TlTe₄ [I4/mmm]
functional: r2SCAN+rVV10
mass density: 6.69 g/cm³
atomization energy per atom: 2.49 eV atom⁻¹
density of states at the Fermi level: 0.422 per eV per atom

VAgCs₂S₄ [Fddd]
functional: r2SCAN+rVV10
E_f: -1.16 eV atom⁻¹

Li2HCl3 [R-3m]
functional: the Bethe-Salpeter equation for an X-ray absorption spectrum (on r2SCAN's bands)
BSE absorption cross-section at the first Li K-edge peak: 14.76 Mb

BaSiN2 [Cccm]
functional: DFT (r2SCAN)
total (electronic + ionic) dielectric constant: 15.3

PtSbAs [P2₁3]
functional: hybrid DFT (HSE06)
calculated smallest direct gap: 0.78 eV
calculated energy gap including spin-orbit interaction: 0.36 eV

Cd₂Hg [I4/mmm], wavelength: 886, thickness: 10
functional: r2SCAN, for the best-conducting or the mean polarisation
lowest plasmon energy for the most conductive or the average polarisation: 7.38 eV

Zn3PoBr4 [P1]
functional: perturbation theory for the dielectric response (r2SCAN)
electronic dielectric constant used for the polaron calculation: 4.35

Rb3AuSn4 [Imm2]
functional: r2SCAN+rVV10
V/N: 38.9 Å³/atom

KH2Cl3 [Imm2], start: r²SCAN
functional: GW (G0W0@r2SCAN)
calculated energy gap: 8.91 eV

CdAu₂RbCs [Imm2]
functional: DFT (PBE)
mass density: 7.08 g/cm³
energy above the convex hull of competing phases: 20 meV/atom
atomization energy per atom: 1.90 eV atom⁻¹
density of states at the Fermi level: 0.43 per eV per atom

Rh₂KAs₂ [I4/mmm]
functional: DFT (PBEsol)
phonon-limited resistivity along the most conductive direction at 300 K: 17.87 micro-ohm cm
ratio of the resistivity along the least conductive direction to that along the most conductive: 4.97
ρph(77 K) from Ziman's resistivity formula: 4.06 micro-ohm cm
relative temperature coefficient of the electron-phonon resistivity, d(ln ρ)/dT, at 300 K: 0.36 % per K
electron momentum relaxation time at 300 K (Drude model): 17.2 fs
plasma frequency (PBEsol): 3.41 eV

La₂PI₂ [P3̄m1]
functional: DFT (r2SCAN)
plasma energy ħω_p (r2SCAN): 2.59 eV
electrical resistivity of a square nanowire 8 nm wide at 300 K (r2SCAN): 55.1 micro-ohm cm
ρph(77 K) from Ziman's formula with r2SCAN: 10.04 micro-ohm cm
phonon-limited (1/ρ)(dρ/dT) at T = 300 K from r2SCAN: 0.35 % per K
Drude momentum relaxation time at T = 300 K calculated with r²SCAN: 13.3 fs
resistivity ratio of the least conductive to the most conductive direction at the r2SCAN level: 70.81